DFT results

In experiments on unstrained OZn (P63mc), the band gap is 3.35 eV (300 K). GGA-PBEsol predicts that rock-salt OZn (Fm$\bar{3}$m, cubic) (-0.8% biaxial strain in the (001) plane) has a calculated E$_{g}$^dir of 2.213 eV.
HSE06@PBE predicts that Al$_{3}$As$_{2}$BP$_{2}$ (Pmm2, orthorhombic) has a calculated E$_{g}$^dir of 1.462 eV.
r2SCAN0 predicts that CZr (F$\bar{4}$3m, cubic) (on the lattice of SnC) has a calculated E$_{g}$^dir of 1.649 eV.
r²SCAN predicts that layered LiNbO$_{2}$ (-1% biaxial strain in the (11-20) plane) has a calculated E$_{g}$^dir of 1.771 eV.
HSE06@PBE predicts that BaO$_{6}$SnZr$_{2}$ (P4/mmm, tetragonal) has a calculated E$_{g}$^dir of 4.290 eV.
HSE06@PBE predicts that AlAsGaSb (P3m1, trigonal) (+1% biaxial strain in the (0001) plane) has a calculated E$_{g}$^dir of 0.784 eV.
Experiment gives AlAs (F-43m) a smallest direct gap of 3.02 eV. GGA-PBE gives AlAs (Pa-3) a calculated E$_{g}$^dir of 0.312 eV.
As measured, O2Zr (tetragonal, P42/nmc) has a smallest direct gap of 5.87 eV (film, nanostructure, 5 nm layers in Al2O3 nanolaminate, Al2O3 absorption subtracted, optical transmission and reflection). HSE06@PBE gives tetragonal O$_{2}$Zr (-1.6% uniaxial strain along [100]) a calculated E$_{g}$^dir of 6.164 eV.